Compound, System, Theory, "d(C_ads–Ru_surf), shortest [angstrom]", d_max(C-C) within the adsorbate [angstrom]
dmbd adsorbed on Ru(10-15), "dmbd: 2,3-dimethylbutadiene", rev-vdW-DF2, 2.13, 1.52